Computed values

[r2SCAN] Au5Ta3 [P4/mmm]: density of states within about 0.2 eV of the Fermi energy = 0.632 states/eV per atom